Simulation summary

| Formula | Symmetry | System | Functional | Result |
|---|---|---|---|---|
| ordered Hf0.5Zr0.5O2 | I41/a, no. 88 | +2.4% uniaxial strain along [001] | PBEsol | mean transverse strain -0.246 % |
| GeSb2S4 | - | 2D sheet | PET-OMat-S (machine-learned potential) | mean in-plane Young's modulus of the sheet 69.72 N/m |